{"formula": "TiMo8", "sg": "C2/m", "xc": "r²SCAN", "density of states within about 0.2 eV of the Fermi level [states/eV per atom]": 0.526}
{"formula": "CsIrS₂ (11-20) surface", "sg": "P6₃/mmc", "case": "9.4 Å thick film", "xc": "HSE06", "ionization potential [eV]": 3.32}
{"formula": "Y₂ZnIn", "case": "(110)-oriented slab, approximately 10 Å thick, with Pb on the outermost In sites", "xc": "GGA-PBEsol", "mean distance to the nearest neighbour [Å]": 3.064, "height between the outermost atoms [Å]": 7.827, "distance from a replaced site to the nearest atom of the rest of the film [Å]": 3.185}
{"formula": "VHf3TaS10", "sg": "P3m1", "case": "neutral Hf interstitial, 45-atom cell", "xc": "LDA", "remark": "doubtful", "net spin moment of the cell [μB]": 3.225}
{"formula": "ordered Hf₂Se₀.₅S₀.₅", "sg": "P-6m2", "case": "P_S, 1 in every 4 substituted", "xc": "HSE06", "density of states within about 0.4 eV of the Fermi level [states/eV per atom]": 0.255}
{"formula": "ordered Ba₀.₅Sr₀.₅Zn", "sg": "P4/mmm", "case": "Oᵢ⁰, relative to the pure elements, supercell of 32 atoms", "xc": "HSE06", "remark": "doubtful: it includes the strain energy of another functional's geometry", "formation energy [eV]": -3.90}
{"formula": "LaAuO₃", "sg": "P2₁/m", "xc": "HSE06", "calculated smallest direct gap [eV]": 3.552}
{"formula": "HfZr₂Cu (110) surface", "sg": "P4/mmm", "case": "11.1 Å thick film", "xc": "HISS", "calculated band gap [eV]": 0.00}